DFT results

compound & space group & system & functional & computed band gap [eV] \\
\hline
Hf$_2$ZrSnS$_8$ & P1 & under an applied pressure of 1 GPa & HSE06+D3(BJ) & 1.3 \\